Ag1 Al3 As2 Te2 (P-4m2, no. 115) / DD-RSH-CAM with spin-orbit coupling / calculated DD-RSH-CAM minimum direct gap minus fundamental gap 0.02 eV
ZnAlAsSe (R3m) / r²SCAN / density 4.49 g/cc / decomposition energy (negative if stable) 0 meV atom⁻¹ / E_coh 3.35 eV/atom